First-principles data

r2SCAN run on Ru4NiP3 in P63mc finished: interband ε_2 at 0.5 eV = 68, interband ε_2 at 0.75 eV = 35, interband ε_2 at 1 eV = 29, interband ε_2 at 1.25 eV = 24, interband ε_2 at 1.5 eV = 20, interband ε_2 at 2 eV = 17
r2SCAN run on Eu2O2S in P-3m1 finished: 5d-projected electron count per Eu site in the occupied bands = 1.4, occupied Eu 5d band centre relative to E_F = -2.89 eV, 4f-projected electron count per Eu site in the occupied bands = 6.3, occupied Eu 4f band centre relative to E_F = -1.19 eV, 2p-projected electron count per O site in the occupied bands = 4.8, occupied O 2p band centre relative to E_F = -2.57 eV